Simulation summary

* I-Cu2WS4: r2SCAN+rVV10 electron DOS mass mde 1.9 m_e, effective density of states for electrons at room temperature 6.5e+19 cm^-3, gap to the next-higher conduction band 0.07 eV, hole effective mass 1.3 m_e, hole DOS mass mdh 2.1 m_e, valence band effective density of states Nv at room temperature 7.4e+19 cm^-3
* alpha-HC(NH2)2SnI3 (Amm2, #38): DFT (r2SCAN) electron DOS mass mde 0.42 m_e, effective density of states for electrons at room temperature 6.8e+18 cm^-3, gap to the next-higher conduction band 0.14 eV, hole effective mass 0.12 m_e, hole DOS mass mdh 0.11 m_e, valence band effective density of states Nv at room temperature 8.9e+17 cm^-3
* CuSb2Xe4F20 (I-4, #82): r2SCAN+rVV10 electron DOS mass mde 15 m_e, effective density of states for electrons at room temperature 1.5e+21 cm^-3, E(next same-spin CB) − E(lowest CB) 0.79 eV, energy of the opposite-spin conduction band minimum above the CBM 0.78 eV, hole effective mass 47 m_e, hole DOS mass mdh 10 m_e
* LuCuSeS (P3m1): DFT (r2SCAN) electron DOS mass mde 3.8 m_e, effective density of states for electrons at room temperature 1.9e+20 cm^-3, gap to the next-higher conduction band 1.77 eV, hole effective mass 0.67 m_e, hole DOS mass mdh 1.1 m_e, valence band effective density of states Nv at room temperature 3e+19 cm^-3
* Mn6O11F (P1, #1): r2SCAN+U electron DOS mass mde 2.7 m_e, effective density of states for electrons at room temperature 1.1e+20 cm^-3, E(next same-spin CB) − E(lowest CB) 0.04 eV, hole effective mass 2.0 m_e, hole DOS mass mdh 3.6 m_e, valence band effective density of states Nv at room temperature 1.7e+20 cm^-3
* CeMgCl6 (C2/m): r2SCAN+rVV10 electron DOS mass mde 46 m_e, effective density of states for electrons at room temperature 7.9e+21 cm^-3, gap to the next-higher conduction band 0.08 eV, hole effective mass 2.5 m_e, in-plane effective mass of holes 1.9 m_e, hole DOS mass mdh 4.3 m_e
* TlPbCoCl5 (C2/c): r2SCAN+U+rVV10 electron DOS mass mde 16 m_e, effective density of states for electrons at room temperature 1.7e+21 cm^-3, E(next same-spin CB) − E(lowest CB) 0.00 eV, hole effective mass 3.7 m_e, hole DOS mass mdh 5.6 m_e, valence band effective density of states Nv at room temperature 3.3e+20 cm^-3
* LiPaI6 (C2, #5): r2SCAN+rVV10 electron DOS mass mde 32 m_e, effective density of states for electrons at room temperature 4.6e+21 cm^-3, gap to the next-higher conduction band 0.12 eV, hole effective mass 1.2 m_e, hole DOS mass mdh 1.8 m_e, valence band effective density of states Nv at room temperature 6.2e+19 cm^-3
* K2BeSnSe4 (I-4): r2SCAN+rVV10 electron DOS mass mde 0.43 m_e, effective density of states for electrons at room temperature 7.2e+18 cm^-3, gap to the next-higher conduction band 1.36 eV, hole effective mass 0.69 m_e, hole DOS mass mdh 0.70 m_e, valence band effective density of states Nv at room temperature 1.5e+19 cm^-3
* CuSnF6 (P-1, #2): DFT (r2SCAN) electron DOS mass mde 17 m_e, effective density of states for electrons at room temperature 1.8e+21 cm^-3, E(next same-spin CB) − E(lowest CB) 2.16 eV, hole effective mass 13 m_e, hole DOS mass mdh 12 m_e, valence band effective density of states Nv at room temperature 1.1e+21 cm^-3
* Tl2Ba3UO9 (P-3m1): DFT (r2SCAN) electron DOS mass mde 14 m_e, effective density of states for electrons at room temperature 1.3e+21 cm^-3, gap to the next-higher conduction band 0.02 eV, hole effective mass 1.1 m_e, hole DOS mass mdh 2.6 m_e, valence band effective density of states Nv at room temperature 1e+20 cm^-3
* Ag2HgSF2 (Cmcm): DFT (r2SCAN) electron DOS mass mde 0.43 m_e, effective density of states for electrons at room temperature 7.1e+18 cm^-3, gap to the next-higher conduction band 1.68 eV, hole effective mass 1.8 m_e, hole DOS mass mdh 2.4 m_e, valence band effective density of states Nv at room temperature 9.2e+19 cm^-3